DFT results

Compound & Symmetry & System & Functional & Remark & Result \\
\hline
InAlF4 & P4/mbm & - & r2SCAN+rVV10 & - & volume 13.4 Å³ per atom \\
orthorhombic TmPdGe & No. 44 & - & GGA-PBE & - & enthalpy of formation -0.98 eV per atom \\
orthorhombic La$_3$Pd$_3$Bi$_2$Sb & No. 36 & no spin & r²SCAN & - & enthalpy of formation -1.12 eV per atom \\
orthorhombic BeMn$_2$O$_4$ & No. 62 & - & r2SCAN+U & - & volume 10.0 Å³ per atom \\
hexagonal GdZnIn & No. 194 & - & r²SCAN & - & maximum magnetic moment on an individual atom 7.28 μB; μ$_{0M}$ 1.28 T; modulus of the electron spin polarization P(E$_F$) 1 %; energy of the lowest non-ferromagnetic order relative to the ferromagnetic state 16 meV per magnetic atom \\
Cs2BiInI6 & Fm-3m & - & r2SCAN+rVV10 & - & magnetic moment 0.00 μB/atom \\
hexagonal AsF$_5$ & No. 194 & - & rev-vdW-DF2 & - & enthalpy of formation -2.08 eV per atom \\
Na4SnS4 & P-421c & - & GGA-PBE & - & volume 24.6 Å³ per atom \\
tetragonal Ru$_5$Be$_3$ & No. 140 & - & LDA & - & volume 11.0 Å³ per atom \\
YInCl4 & P2/c & - & G0W0 with the Bethe-Salpeter equation (from r2SCAN) & - & G0W0-BSE energy of the first direct exciton 5.05 eV; calculated excitonic binding energy entering the optical bandgap 0.80 eV \\
rhombohedral Tm$_3$AlS$_6$ & No. 148 & - & r²SCAN & 4f moments left out & magnetic moment 0.00 μB/atom \\
cubic Zr$_2$TcCo & No. 225 & - & r²SCAN & - & enthalpy of formation -0.39 eV per atom \\